Compound  Symmetry  System  Functional  Remark  WF [eV]
(0 1 0) ordered Pt$_3$Ge$_{1.5}$Si$_{0.5}$ surface  Amm2  7.0 Å film  hybrid DFT (HSE06)  -  4.9
(0 1 0) Ti$_2$NbMo$_3$ surface  Amm2  4.4 Å film  DFT (LDA)  -  4.1
MgZrPdZn  F-43m  (110) surface, 18.3 Å film  r2SCAN+SOC  -  3.9
Mg3Ir2RhGa3  P-62m  (10-10) surface, 6.3 Å film  MS1  -  4.3
(0 0 1) ZrWGe surface  Pnma  12.4 Å film  r2SCAN+SOC  -  4.2
WReS$_2$Se$_2$  Cm  free-standing 2D crystal, 2 layers  r2SCAN+D3(BJ)  doubtful  4.2
Nb4SnSe8  F-43m  (001) surface, 10.5 Å film  DFT-PBEsol  -  4.7
SrPtCuAs2  P4/nmm  (100) surface, 6.5 Å film  DFT (r2SCAN)  -  4.1
(1 1 0) Mg$_3$PtAu$_2$ surface  P4/mmm  4.5 Å film  DFT-PBEsol  -  3.8
(1 1 0) MgRuIrGe surface  F$\bar{4}$3m  8.5 Å film  MS1  -  4.5
(1 0 0) VCoGe surface  Pnma  8.9 Å film  hybrid DFT (HSE06)  -  3.9
AgAl  P4/nmm  (100) surface, 4.3 Å film  TASK  -  4.0
(0 1 0) Ta$_3$V$_2$Mo$_3$ surface  Immm  9.0 Å film  r2SCAN+SOC  -  4.8
(10$\bar{1}$0) Ti$_2$Co$_3$Si surface  P6$_3$/mmc  12.4 Å film  hybrid DFT (HSE06)  -  4.1
AuAg4  -  (10-11) film, about 10 Å thick ({733} on the underlying cubic axes), with In for the outermost Ag  OFR2  -  4.3
(1 1 0) Ti$_2$WAl surface  P4/mmm  6.8 Å film  DFT (r2SCAN)  -  4.7